| formula | case | method | remark | nuclear quadrupole coupling constant C_Q of ⁷¹Ga [MHz] | quadrupolar asymmetry |
|---|---|---|---|---|---|
| InGaZnO4 (amorphous, low density, 4.75 g/cm³) | Ga atom (bonded to 4 O at 1.83 to 1.90 Å), defect-free, quenched sample 7 | r2SCAN | such values missed their lab check; a learned potential made the glass | -18.2 | 0.89 |